Relaxed structures from a DFT study of PtAl2 (Fm-3m); fluorite-type structure, in shear on (111) along [1-10]

They can include metastable forms, forms that only their symmetry keeps from distorting, and reference structures, such as a clean host or a free molecule. Many lattices were held, and may come from another functional.

The crystal (PtAl2), relaxed in r2SCAN with its shear strain held at 1.4% and its other strains free:
{"group": "P-1", "cell": {"a": 4.148, "b": 4.167, "c": 4.171, "alpha": 119.89, "beta": 119.47, "gamma": 90.35}, "sites": [["Al", "2i", 0.2499, 0.7499, 0.4986], ["Pt", "1a", 0, 0, 0]]}

The crystal (PtAl2), relaxed in r2SCAN with its shear strain held at 3.5% and its other strains free:
{"group": "P-1", "cell": {"a": 4.111, "b": 4.165, "c": 4.173, "alpha": 119.79, "beta": 118.69, "gamma": 90.81}, "sites": [["Al", "2i", 0.2494, 0.7491, 0.4958], ["Pt", "1a", 0, 0, 0]]}

The crystal (PtAl2), relaxed in r2SCAN with its shear strain held at 7% and its other strains free:
{"group": "P-1", "cell": {"a": 4.036, "b": 4.172, "c": 4.181, "alpha": 119.69, "beta": 117.44, "gamma": 91.33}, "sites": [["Al", "2i", 0.2468, 0.7457, 0.4882], ["Pt", "1a", 0, 0, 0]]}

The crystal (PtAl2), relaxed in r2SCAN with its shear strain held at 10.5% and its other strains free:
{"group": "P-1", "cell": {"a": 3.938, "b": 4.197, "c": 4.198, "alpha": 119.73, "beta": 91.53, "gamma": 116.32}, "sites": [["Al", "2i", 0.2412, 0.476, 0.7394], ["Pt", "1a", 0, 0, 0]]}

The crystal (PtAl2), relaxed in r2SCAN with its shear strain held at 14% and its other strains free:
{"group": "P-1", "cell": {"a": 3.817, "b": 4.225, "c": 4.235, "alpha": 119.87, "beta": 91.35, "gamma": 115.39}, "sites": [["Al", "2i", 0.233, 0.4603, 0.7313], ["Pt", "1a", 0, 0, 0]]}

The crystal (PtAl2), relaxed in r2SCAN with its shear strain held at 8.75% and its other strains free:
{"group": "P-1", "cell": {"a": 3.988, "b": 4.185, "c": 4.188, "alpha": 119.72, "beta": 116.87, "gamma": 91.44}, "sites": [["Al", "2i", 0.2442, 0.7427, 0.4822], ["Pt", "1a", 0, 0, 0]]}

The crystal (PtAl2), relaxed in r2SCAN with its shear strain held at 12.25% and its other strains free:
{"group": "P-1", "cell": {"a": 3.884, "b": 4.208, "c": 4.212, "alpha": 119.75, "beta": 91.52, "gamma": 115.81}, "sites": [["Al", "2i", 0.2376, 0.4689, 0.7357], ["Pt", "1a", 0, 0, 0]]}

The crystal (PtAl2), relaxed in r2SCAN with its shear strain held at 11.37% and its other strains free:
{"group": "P-1", "cell": {"a": 3.913, "b": 4.202, "c": 4.204, "alpha": 119.74, "beta": 91.54, "gamma": 116.06}, "sites": [["Al", "2i", 0.2395, 0.4727, 0.7378], ["Pt", "1a", 0, 0, 0]]}

The crystal (PtAl2), relaxed in PBEsol with its shear strain held at 1.4% and its other strains free:
{"group": "P-1", "cell": {"a": 4.147, "b": 4.164, "c": 4.169, "alpha": 119.88, "beta": 119.48, "gamma": 90.37}, "sites": [["Al", "2i", 0.25, 0.7499, 0.4988], ["Pt", "1a", 0, 0, 0]]}

The crystal (PtAl2), relaxed in PBEsol with its shear strain held at 3.5% and its other strains free:
{"group": "P-1", "cell": {"a": 4.109, "b": 4.163, "c": 4.172, "alpha": 119.79, "beta": 118.69, "gamma": 90.8}, "sites": [["Al", "2i", 0.2494, 0.7491, 0.4958], ["Pt", "1a", 0, 0, 0]]}

The crystal (PtAl2), relaxed in PBEsol with its shear strain held at 7% and its other strains free:
{"group": "P-1", "cell": {"a": 4.032, "b": 4.172, "c": 4.179, "alpha": 119.72, "beta": 117.45, "gamma": 91.31}, "sites": [["Al", "2i", 0.2467, 0.7456, 0.4879], ["Pt", "1a", 0, 0, 0]]}

The crystal (PtAl2), relaxed in PBEsol with its shear strain held at 10.5% and its other strains free:
{"group": "P-1", "cell": {"a": 3.934, "b": 4.193, "c": 4.199, "alpha": 119.76, "beta": 91.49, "gamma": 116.31}, "sites": [["Al", "2i", 0.2413, 0.4756, 0.7392], ["Pt", "1a", 0, 0, 0]]}

The crystal (PtAl2), relaxed in PBEsol with its shear strain held at 14% and its other strains free:
{"group": "P-1", "cell": {"a": 3.809, "b": 4.224, "c": 4.235, "alpha": 96.44, "beta": 116.71, "gamma": 115.41}, "sites": [["Al", "2i", 0.4982, 0.2713, 0.731], ["Pt", "1a", 0, 0, 0]]}

The crystal (PtAl2), relaxed in PBEsol with its shear strain held at 8.75% and its other strains free:
{"group": "P-1", "cell": {"a": 3.984, "b": 4.185, "c": 4.186, "alpha": 119.74, "beta": 116.87, "gamma": 91.42}, "sites": [["Al", "2i", 0.2441, 0.7425, 0.482], ["Pt", "1a", 0, 0, 0]]}

The crystal (PtAl2), relaxed in PBEsol with its shear strain held at 12.25% and its other strains free:
{"group": "P-1", "cell": {"a": 3.876, "b": 4.206, "c": 4.215, "alpha": 119.8, "beta": 91.45, "gamma": 115.83}, "sites": [["Al", "2i", 0.2375, 0.4683, 0.7354], ["Pt", "1a", 0, 0, 0]]}

The crystal (PtAl2), relaxed in PBEsol with its shear strain held at 11.3% and its other strains free:
{"group": "P-1", "cell": {"a": 3.909, "b": 4.2, "c": 4.204, "alpha": 119.76, "beta": 91.5, "gamma": 116.09}, "sites": [["Al", "2i", 0.2395, 0.4726, 0.7376], ["Pt", "1a", 0, 0, 0]]}

The crystal (PtAl2), relaxed in RPBE with its shear strain held at 1.4% and its other strains free:
{"group": "P-1", "cell": {"a": 4.204, "b": 4.22, "c": 4.227, "alpha": 119.86, "beta": 119.48, "gamma": 90.37}, "sites": [["Al", "2i", 0.25, 0.7499, 0.4989], ["Pt", "1a", 0, 0, 0]]}

The crystal (PtAl2), relaxed in RPBE with its shear strain held at 3.5% and its other strains free:
{"group": "P-1", "cell": {"a": 4.166, "b": 4.218, "c": 4.229, "alpha": 119.75, "beta": 118.71, "gamma": 90.82}, "sites": [["Al", "2i", 0.2494, 0.7492, 0.4959], ["Pt", "1a", 0, 0, 0]]}

The crystal (PtAl2), relaxed in RPBE with its shear strain held at 7% and its other strains free:
{"group": "P-1", "cell": {"a": 4.091, "b": 4.224, "c": 4.236, "alpha": 119.64, "beta": 117.46, "gamma": 91.36}, "sites": [["Al", "2i", 0.2469, 0.7458, 0.4884], ["Pt", "1a", 0, 0, 0]]}

The crystal (PtAl2), relaxed in RPBE with its shear strain held at 10.5% and its other strains free:
{"group": "P-1", "cell": {"a": 3.993, "b": 4.248, "c": 4.252, "alpha": 119.67, "beta": 116.34, "gamma": 91.54}, "sites": [["Al", "2i", 0.2413, 0.7396, 0.4763], ["Pt", "1a", 0, 0, 0]]}

The crystal (PtAl2), relaxed in RPBE with its shear strain held at 14% and its other strains free:
{"group": "P-1", "cell": {"a": 3.871, "b": 4.281, "c": 4.287, "alpha": 119.82, "beta": 91.38, "gamma": 115.39}, "sites": [["Al", "2i", 0.2332, 0.4606, 0.7315], ["Pt", "1a", 0, 0, 0]]}

The crystal (PtAl2), relaxed in RPBE with its shear strain held at 8.75% and its other strains free:
{"group": "P-1", "cell": {"a": 4.043, "b": 4.236, "c": 4.243, "alpha": 119.65, "beta": 116.89, "gamma": 91.48}, "sites": [["Al", "2i", 0.2443, 0.7428, 0.4826], ["Pt", "1a", 0, 0, 0]]}

The crystal (PtAl2), relaxed in RPBE with its shear strain held at 12.25% and its other strains free:
{"group": "P-1", "cell": {"a": 3.937, "b": 4.263, "c": 4.264, "alpha": 119.68, "beta": 91.54, "gamma": 115.84}, "sites": [["Al", "2i", 0.2378, 0.4692, 0.7358], ["Pt", "1a", 0, 0, 0]]}

The crystal (PtAl2), relaxed in RPBE with its shear strain held at 11.37% and its other strains free:
{"group": "P-1", "cell": {"a": 3.967, "b": 4.255, "c": 4.258, "alpha": 119.66, "beta": 116.09, "gamma": 91.57}, "sites": [["Al", "2i", 0.2397, 0.7378, 0.473], ["Pt", "1a", 0, 0, 0]]}
